Q: What does RPBE//rev-vdW-DF2 give for N2H4* → NH2NH* + H* on EtCp-precovered Rh(211) (1.7 EtCp/nm²) (supercell area of 1.78 nm²) (remark: any barrier to entering the layer is left out)?
A: The transition-state energy relative to the gas-phase reactant is 0.24 eV.

Task: estimate the r²SCAN+rVV10//rev-vdW-DF2 result for the reaction MoHCp(CO)3* → MoH(CO)3* + (Cp)* on Mo(110) precovered with 1.7 (Cp) per nm² (supercell area of 1.75 nm²) (remark: the same calculation in rev-vdW-DF2 missed its lab check on clean surfaces' barriers; only an estimate, as no saddle converged).
Answer: transition-state energy relative to the gas-phase reactant -3.18 eV